crystal & space group & functional & enthalpy of formation [eV per atom] \\
\hline
Al3Pb & Pm-3m & r2SCAN+rVV10 & 0.37 \\